DFT results

According to TM, trigonal In$_{3}$AlAsSb$_{3}$ (P3m1, #156) has a density of states within about 0.4 eV of the Fermi energy of 0.059 states/eV per atom.
At the HSE06 hybrid DFT level, the (1 0 0) facet of tetragonal Mg$_{2}$SnSiAs$_{4}$ (I$\bar{4}$, #82) (film 12.0 angstroms in thickness) shows an electron affinity of 3.70 eV.
At the r2SCAN meta-GGA level, sulfur at the nitrogen position ($\mathrm{S_{N}}$) in cubic Ti$_{3}$TaN (Pm$\bar{3}$m, #221) (1/8 substitution) shows a density of states within about 0.4 eV of the Fermi energy of 0.594 states/eV per atom.
According to r2SCAN meta-GGA, the (10$\bar{1}$1) facet of trigonal Ba$_{2}$SrSb$_{2}$ (P$\bar{3}$m1, #164) (film 12.3 angstroms in thickness) has an electron affinity of 1.60 eV.
According to HSE06 hybrid DFT, phosphorus at the selenium position ($\mathrm{P_{Se}}$) in a sheet of Sn$_{3}$S$_{4}$Se$_{2}$ (doped with 25% phosphorus) has a theoretical electronic gap between occupied and empty levels of 0.000 eV.
At the r2SCAN meta-GGA level, MgRuRhSi (F-43m) shows a cell parameter a of 5.941 angstrom, a ρ of 8.121 g/cm3, a mean nearest-neighbor separation of 2.572 angstrom and a shortest interatomic distance of 2.572 angstrom.
According to DFT (PBEsol), the (1 1 0) facet of tetragonal Hf$_{5}$In$_{3}$ (P4/mmm, #123) (film 6.5 angstroms in thickness) has a workfunction of 4.01 eV.
According to DFT (PBEsol), bismuth at the germanium position ($\mathrm{Bi_{Ge}}$) (next to 8 Pd and 1 Zr) in orthorhombic ZrPd$_{3}$Ge$_{2}$ (Pmc2$_{1}$, #26) (1/8 substitution) has an energy of substitution of 0.97 eV.